Compound & Space group & Method & Alloy formation enthalpy from the Cm parent compounds MgHgZn$_{2}$Se$_{4}$ and MgHgZn$_{2}$S$_{4}$ [meV per atom] \\
\hline
HgMgS$_{2}$Se$_{2}$Zn$_{2}$ & Cm & r2SCANh+SOC & -0.402 \\
HgMgS$_{3}$SeZn$_{2}$ & Cm & r2SCANh+SOC & -7.168 \\